Simulation summary

Si, Bi_{Si} defect, charge state 0, total spin 1/2, approximate point group Td (-43m) | r2SCAN on HSE06 geometries (remark: the cell is far too small for this state) | integrated spin density summed over all Bi sites: 0.00 electrons | integrated spin density summed over all Si sites: 1.00 electrons